Computed values

crystal  space group  case  method  result
Zr₂GeAsS₄  P3̄m1  -  the study of doping limits (r2SCAN+rVV10, against HSE06's band edges)  p-type doping limit above the valence-band top -0.41 eV; n-type doping limit below the conduction-band bottom -0.46 eV
Al₂NiSiO₆(011̄5) surface  R3  -  r2SCAN+U  surface energy 1.71 J/m2
Lu2Ni2O7  Fd-3m  -  r2SCAN+U  density 8.45 g/cm³; energy above competing phases 33 meV/atom
Zr2TiSi  P42/n  (111) surface  r2SCAN meta-GGA  surface energy 1.84 J/m2
LiNbO3-type magnesium metastannate  -  -  r2SCAN meta-GGA  density 5.70 g/cm³; energy above competing phases 6 meV/atom; cohesive energy 5.01 eV/atom
RbFeC₂O₆  R3  -  r2SCAN+U+rVV10  bulk modulus 51 GPa
HfLi₆K₂Te₆  R3̄  -  r2SCAN+rVV10  density 4.37 g/cm³; cohesive energy 3.35 eV/atom
VNiRbO₄  R3̄  -  r2SCAN+U  calculated least direct gap 3.12 eV; calculated band gap with spin-orbit coupling 3.13 eV
Sc₇Bi₇LaSbO₂₄  R3  -  r2SCAN meta-GGA  bulk modulus 94 GPa
Cu5SiAsS7  P21  -  HSE06 hybrid DFT  calculated least direct gap 1.46 eV; calculated band gap with spin-orbit coupling 1.46 eV
MoSb2O6(SO4)2  R-3  -  r2SCAN+rVV10  density 4.53 g/cm³; cohesive energy 4.53 eV/atom
Sn₂InTe₂I  Cmcm  -  r2SCAN+rVV10  bulk modulus 25 GPa
Ti₃HBr₅  Cm  -  rev-vdW-DF2  magnetic moment 0.00 μB/atom
SnIrSb  F4̄3m  -  r2SCAN meta-GGA  density 10.96 g/cm³; energy above competing phases 136 meV/atom; cohesive energy 4.54 eV/atom; states at Fermi level 0.45 per eV per atom
GaInI₄(011) surface  Pnna  -  r2SCAN+rVV10  surface energy 0.15 J/m2
Cu₃AgO₄  P6̄m2  -  r2SCAN meta-GGA  magnetic moment 0.00 μB/atom